{"compound": "HfVO4", "space_group": "C2/m, monoclinic", "system": "(001) in-plane biaxial strain of +1.6%", "method": "HSE06", "maximum first-shell bond length around vanadium [angstrom]": 1.661, "εzz (z normal to the (001) plane) [%]": -0.908}
{"compound": "LaV2O6", "space_group": "C2/m, monoclinic", "system": "(010) in-plane biaxial strain of +1.5%", "method": "PBEsol", "maximum first-shell bond length around vanadium [angstrom]": 1.955, "εzz (z normal to the (010) plane) [%]": -0.425}
{"compound": "VFeRhPt", "space_group": "Pmmm", "system": "at 6 GPa", "method": "PBEsol", "remark": "doubtful", "maximum first-shell bond length around vanadium [angstrom]": 2.647, "(V − V0)/V0 [%]": -2.349}
{"compound": "SrSbVO5", "space_group": "P-1", "method": "HSE06", "maximum first-shell bond length around vanadium [angstrom]": 1.757}
{"compound": "CrB-type vanadium monoboride", "space_group": "Cmcm, orthorhombic", "system": "-3% uniaxial strain parallel to [010]", "method": "r2SCAN", "maximum first-shell bond length around vanadium [angstrom]": 2.247, "mean transverse normal strain [%]": 0.455}
{"compound": "V6WFe", "space_group": "Amm2, orthorhombic", "system": "(001) in-plane biaxial strain of -0.5%", "method": "r2SCAN", "maximum first-shell bond length around vanadium [angstrom]": 3.018, "εzz (z normal to the (001) plane) [%]": 0.632}
{"compound": "Ti2V4Pd3", "space_group": "Fmm2, orthorhombic", "method": "r2SCAN", "maximum first-shell bond length around vanadium [angstrom]": 3.126}
{"compound": "Nb2VNi", "space_group": "Ama2, orthorhombic", "system": "+1.6% uniaxial strain parallel to [010]", "method": "r2SCAN", "maximum first-shell bond length around vanadium [angstrom]": 3.076, "mean transverse normal strain [%]": -0.504}
{"compound": "VCoSi", "space_group": "Pnma, orthorhombic", "method": "r2SCAN", "maximum first-shell bond length around vanadium [angstrom]": 3.124}
{"compound": "Bi3SbV4O16", "space_group": "P2, monoclinic", "system": "(100) in-plane biaxial strain of +0.8%", "method": "r2SCAN", "maximum first-shell bond length around vanadium [angstrom]": 1.813, "εzz (z normal to the (100) plane) [%]": -0.597}
{"compound": "NaLiV2Se3S", "space_group": "C2/m, monoclinic", "system": "(001) in-plane biaxial strain of +3%", "method": "HSE06", "maximum first-shell bond length around vanadium [angstrom]": 2.517, "εzz (z normal to the (001) plane) [%]": -1.361}
{"compound": "HfZrV6Ge4", "space_group": "Amm2", "system": "+1.2% biaxial strain in the (001) plane", "method": "r2SCAN", "maximum first-shell bond length around vanadium [angstrom]": 3.359, "εzz (z normal to the (001) plane) [%]": -0.768}
{"compound": "CV2", "space_group": "Pbcn, orthorhombic", "system": "external pressure of 2.5 GPa", "method": "r2SCAN", "maximum first-shell bond length around vanadium [angstrom]": 2.031, "(V − V0)/V0 [%]": -0.945}
{"compound": "WV2MoSe8", "space_group": "Cm, monoclinic", "system": "(100) in-plane biaxial strain of -0.8%", "method": "r2SCAN+D3(BJ)", "maximum first-shell bond length around vanadium [angstrom]": 2.489, "εzz (z normal to the (100) plane) [%]": 0.480}
{"compound": "Ti3V2N4", "space_group": "C2/m, monoclinic", "system": "external pressure of 12 GPa", "method": "r2SCAN", "maximum first-shell bond length around vanadium [angstrom]": 2.067, "(V − V0)/V0 [%]": -4.152}
{"compound": "copper(II) metavanadate", "space_group": "P-1, triclinic", "system": "(001) in-plane biaxial strain of -2.4%", "method": "HSE06", "maximum first-shell bond length around vanadium [angstrom]": 2.013, "εzz (z normal to the (001) plane) [%]": 1.631}